DFT results

r2SCAN+rVV10 shifted to the HSE06 gap run on C3H8S2 (P21/c) finished: refractive index at 589 nm (nearly perpendicular to the ab plane) = 1.73, refractive index at 589 nm (along b) = 1.75, refractive index at 589 nm (at 5° from a) = 1.82
r²SCAN run on Y6C2PSe3 (C2/m) finished: shear modulus = 67.1 GPa, Young's modulus = 163 GPa, Poisson ratio = 0.22, density = 5.36 g/cm³, hydrostatic bulk modulus = 95.5 GPa, universal anisotropy index = 0.22
r2SCAN+U run on Cu3Fe4CmO12 (Im-3) finished: nearest neighbours (Cu–O) = 1.87 Å, nearest neighbours (Fe–O) = 2.00 Å, nearest neighbours (Cm–O) = 2.60 Å
r2SCAN+U run on Ca2ZnFeSi4O12 (C2) finished: mean electron effective mass = 0.44 m_e
r2SCAN+rVV10 run on Ba6Sn2NS (Fm-3m) finished: wavelength (dip in reflectance) = 410 nm, reflectance (dip in reflectance) = 37 %
r²SCAN run on Pd5CuZn4 (P4/mmm) finished: plasma frequency = 6.15 eV, rms Fermi velocity = 8.44 ×10⁵ m/s, resistivity times mean free path = 11.7 ×10⁻¹⁶ Ω m², lowest plasma frequency = 5.22 eV, highest plasma frequency = 6.56 eV, resistivity times mean free path along best axis = 9.82 ×10⁻¹⁶ Ω m²
r2SCAN+rVV10 run on CsHgHfTe3 (P-1) finished: electrons per atom (filled shells, Cs 5p) = 6.0, band centre from the valence band top (filled shells, Cs 5p) = -9.12 eV, electrons per atom (filled shells, Hg 5d) = 10, band centre from the valence band top (filled shells, Hg 5d) = -6.84 eV, electrons per atom (filled shells, Hf 5d) = 2.7, electrons per atom (filled shells, Te 5s) = 1.8
r²SCAN run on Nb3Pt4Al2 (C2/m) finished: plasma frequency = 4.25 eV, rms Fermi velocity = 5.60 ×10⁵ m/s, resistivity times mean free path = 16.3 ×10⁻¹⁶ Ω m², lowest plasma frequency = 2.61 eV, highest plasma frequency = 6.34 eV, resistivity times mean free path along best axis = 8.06 ×10⁻¹⁶ Ω m²
r²SCAN run on Hf4CoNi3 (Pmm2) finished: volume = 15.9 Å³/atom
r²SCAN run on Yb3GeO (Pnma) finished: plasma frequency = 0.87 eV, rms Fermi velocity = 1.75 ×10⁵ m/s, resistivity times mean free path = 138 ×10⁻¹⁶ Ω m², lowest plasma frequency = 0.87 eV, highest plasma frequency = 0.88 eV, resistivity times mean free path along best axis = 137 ×10⁻¹⁶ Ω m²
r2SCAN+rVV10 run on C16H11F3O (P-1) finished: field gradient Vzz (O) = -16.7 ×10²¹ V/m², field gradient's asymmetry (O) = 0.08, quadrupole coupling size (O) = 10.3 MHz, highest NQR line (O) = 3.10 MHz
r2SCAN+U+rVV10 run on MnCrCl6 (C2) finished: mean spins with what they induce (Mn) = 4 μB, mean spins with what they induce (Cr) = 3 μB
r²SCAN run on Na6ZnO4 (P63mc) finished: mean Bader basin volume (Na) = 8.8 Å³, mean Bader basin volume (Zn) = 10.6 Å³, mean Bader basin volume (O) = 19.8 Å³
r²SCAN run on Li4PdSbO6 (C2) finished: distance to the next valence band of its spin = 1.34 eV
r²SCAN run on Pa2BeB10 (Pbam) finished: mean Bader basin volume (Pa) = 18.2 Å³, mean Bader basin volume (Be) = 1.9 Å³, mean Bader basin volume (B) = 8.4 Å³
r²SCAN run on YCuMgSe3 (P21/m) finished: mean electron effective mass = 0.45 m_e
r²SCAN run on CaMnTi2N4 (Cmcm) finished: mean Bader charge (Ca) = 1.46 e, mean Bader charge (Mn) = 1.23 e, mean Bader charge (Ti) = 1.95 e, mean Bader charge (N) = -1.65 e
r2SCAN+rVV10 run on HgZnS2 (Pnma) finished: hole mass (along b) = 0.34 m_e, hole mass (along a) = 1.3 m_e, hole mass (along c) = 2.6 m_e
r2SCAN+rVV10 run on Cs3Sn4Br12 (Im-3m) finished: absorption of a small sphere in water (400 to 700 nm) = 8.4 μm²/μm³, absorption of a small sphere in water (700 to 1350 nm) = 1.5 μm²/μm³
r2SCAN shifted to the HSE06 gap run on LaZn3As3 (Ama2) finished: theoretical onset above band gap = 0.83 eV, onset of direct absorption at 10 per μm = 2.08 eV, direct absorption at 589 nm = 11 per μm, efficiency of an ideal solar cell 0.5 μm thick by direct absorption = 10.1 %
r2SCAN+rVV10 run on C22H18N2O4 (P-1) finished: distance to the next valence band = 0.05 eV
r2SCAN+rVV10 run on NaLa4Se5 (I4/m) finished: nearest neighbours (Na–Se) = 2.99 Å, nearest neighbours (La–Se) = 3.02 Å
r²SCAN run on Rb2NaBiF6 (Fm-3m) finished: mean Bader basin volume (Rb) = 26.8 Å³, mean Bader basin volume (Na) = 7.6 Å³, mean Bader basin volume (Bi) = 16.7 Å³, mean Bader basin volume (F) = 17.2 Å³
r²SCAN run on Ru (P63/mmc) finished: permittivity at 633 nm (ε1) = -23, permittivity at 633 nm (ε2) = 48
r2SCAN+rVV10 run on Rb2LiCmI6 (Fm-3m) finished: distance to the next valence band of its spin = 0.00 eV
r2SCAN+rVV10 run on WOF4 (I4) finished: gap slope with pressure = -54.3 meV/GPa, theoretical gap slope with log volume = 1.08 eV, theoretical least direct gap slope with log volume = 0.49 eV, hydrostatic bulk modulus = 19.9 GPa
r²SCAN run on SrCaSn2 (P4/mmm) finished: field gradient Vzz (Sr) = -3.38 ×10²¹ V/m², field gradient's asymmetry (Sr) = 0.00, quadrupole coupling size (Sr) = 24.9 MHz, highest NQR line (Sr) = 4.15 MHz, field gradient Vzz (Ca) = -1.35 ×10²¹ V/m², field gradient's asymmetry (Ca) = 0.00
r2SCAN+rVV10 run on Sr3PoSe2 (P-3m1) finished: hole mass (in the ab plane) = 0.65 m_e, hole mass (along c) = 3.1 m_e
r²SCAN run on RhIr2Te6 (C2/m) finished: interband ε2 (0.5 eV) = 18, interband ε2 (0.75 eV) = 14, interband ε2 (1 eV) = 19, interband ε2 (1.25 eV) = 17, interband ε2 (1.5 eV) = 14, interband ε2 (2 eV) = 18
r²SCAN run on Hf2PdPt5 (Pbam) finished: formation energy = -1.11 eV/atom
r²SCAN run on BaRh2P4 (I4/mmm) finished: electrons per atom (filled shells, Ba 5p) = 6.0, band centre from the Fermi level (filled shells, Ba 5p) = -13.36 eV, electrons per atom (filled shells, Rh 4d) = 8.4, band centre from the Fermi level (filled shells, Rh 4d) = -3.35 eV, electrons per atom (filled shells, P 3p) = 3.6, band centre from the Fermi level (filled shells, P 3p) = -4.82 eV
r²SCAN run on Ni2Pd3Cu (P4/mmm) finished: magnetisation = 0.39 T, spin polarisation at Fermi level = -73 %